Computed values

r2SCAN shifted to the HSE06 gap run on iron tetraphosphide (FeP4) (P21/c, monoclinic) finished: n (λ = 589 nm, E at 27° to a) = 4.13, n(589 nm) at 36° from c = 4.38, refractive index at 589 nm for light polarized along b = 4.54